optB88-vdW on rev-vdW-DF2 geometries run on bare Nb(110), ordered monolayer of the thiol C4H10S (R-SH → RS* + ½ H2, R = butyl), 5.21 molecules per nm², 2 per cell (remark: not checked against measurements) finished: reaction energy per molecule (from the uncoated surface and the gas, negative if favourable) = -2.89 eV